DFT results

GeTiO<sub>4</sub> (Cmmm) | rigid-ion Morse (force field) | atomic volume 10 Å3/atom